- pristine Mo(110) compared with an amorphous Si3N4 surface carrying 4.3 NH2 and 4.3 NH groups per nm², initial uptake of MoCl5 after the inhibitor benzenethiol (100 Pa; a full layer wherever it stays), precursor at 10 Pa: transition-state theory on r2SCAN+rVV10 (no better than guessing on published processes) (remark: this method missed its lab check on sticking probabilities; first steps on ideal surfaces, not a film's selectivity; one patch of a glass that a learned potential made; the limits are for a further step that takes 1 s or no time; the slab has a lower form; this approach missed its lab check on selectivity; uptake on Mo(110) may be too high; uptake on Si3N4 may be too high) lower limit of log10 of the uptake rate on Mo(110) over that on Si3N4 (550 °C) 11.4, upper limit of log10 of the uptake rate on Mo(110) over that on Si3N4 (550 °C) 19.2